Computed values

HSE12 gives GaAl₃AsSb₃ (space group Pmm2, orthorhombic) (remark: doubtful: it includes the strain energy of another functional's geometry) a mixing energy relative to Ga₄AsSb₃ and Al₄AsSb₃ in the Pmm2 structure of 9.835 meV/atom.